Formula & Case & Method & Lowest cerium–carboxyl oxygen Wiberg bond order & Largest cerium–carboxyl oxygen Wiberg bond order & min. WBO(Ce–N_amine) & Largest Ce–N(amine) Wiberg bond index of the ligand & Wiberg bond index between cerium and the aqua ligand \\
\hline
aqueous [Ce(C10H13N2O8)(H2O)2] & distorted dodecahedral, doublet, ligand bound by 2 amine N and 4 carboxyl O, protonated at carboxyl O; ligand, in any protonation state: ethylenediaminetetraacetate & ωB97M-V/SMD//B3LYP-D4 with no outer waters & 0.26 & 0.46 & 0.24 & 0.27 & 0.27 \\